Simulation summary

Task: estimate the r²SCAN result for Au4 Mg1 Y1 Zn2 (R-3m).
Answer: electronic density of states near the Fermi level (within about 0.2 eV) 0.356 states/eV per atom

Task: estimate the SCAN result for a Re-on-Ge substitution (ReGe) in pyrite-type GeN2 (1 in 8).
Answer: total spin moment ms of the cell 3 μB and highest spin moment of any atom 2.378 μB

Q: What does PBEsol give for CaPdAuAl2 (Fmm2)?
A: The bulk modulus is 88 GPa.

Task: estimate the r²SCAN result for a Cu-on-Mg substitution (CuMg) in Mg2 Pt3 Si1 (R-3m) (1 in 8).
Answer: lattice constant a 5.425 Å, c 11.21 Å, average nearest-neighbor distance at the 16-coordinate dopant site 3.027 Å and volume change per atom -0.900 %